Computed values

According to r²SCAN+rVV10, a gain peak (mostly the C-H stretch of CH3 bonded to N) in the infrared difference spectrum (after less before, reacting groups only, field normal to the surface, 20 cm-1 line width) of the step Hf-O-H* + Zr(NMe2)4 → Hf-O-Zr(NMe2)3* + HNMe2 (earlier: HfCl4 binds at O-H and loses Cl as HCl, then H2O replaces the grafted group's Cl with OH, releasing HCl (three times)) on low-cristobalite SiO2(101) (single-silanol coverage: 4.9 nm⁻²) (cell area 1.6 nm²) (remark: such values missed their lab check in r2SCAN+rVV10; the product may have lower forms) has an ω_harm of 3013 cm^-1.